Calculated properties

Formula	Symmetry	Case	Functional	Median mean free path of heat-carrying phonons [nm]	Median heat-carrier speed [km s⁻¹]	Median phonon scattering time for heat-carrying modes [ps]
TaO2I	Cmcm	at 600 K	r2SCAN+rVV10	16	3.1	3.7
La2O2Se	P6_3/mmc	T/K = 600	DFT-r2SCAN	18	2.5	6.8
Ca2RuO4	Pbca	at 600 K	DFT-r2SCAN	14	3.3	3.6
AlCrSe3	Pnma	T/K = 300	DFT-r2SCAN	100	2.1	47
BaAlSiH	P3m1	T/K = 300	DFT-r2SCAN	130	2.9	43
Ba2WN3	P-1	at 300 K	DFT-r2SCAN	27	2.0	11
Zn2TeSe	I-42d	T/K = 300	r2SCAN+rVV10	120	2.1	57
GeSiON2	P21	at 600 K	DFT-r2SCAN	120	4.4	19
BaCaGa4O8	Imm2	T/K = 600	DFT-r2SCAN	11	2.6	3.9
SrV3O7	Pnma	T/K = 300	r2SCAN+U	9.5	2.5	4.5
Zr5Ge3	P6_3/mcm	T/K = 300	DFT-r2SCAN	46	2.8	18
RbLaMo2O8	P4/nnc	at 300 K	DFT-r2SCAN	10	2.0	5.1